near-interface Hf-O bond (regular, non-defective) in the HfO$_{2}$/Ge(001) stack, 1.8 Å into the amorphous HfO2 from interface 1, the upper (001) face of Ge against HfO2, total charge 0, reaction: Hf-O + H2 → Hf-H + H-O by hybrid DFT (HSE06) (remark: one path at one site in one model; an end point may not be fully relaxed; not checked against measurements) → reaction energy 0.98 eV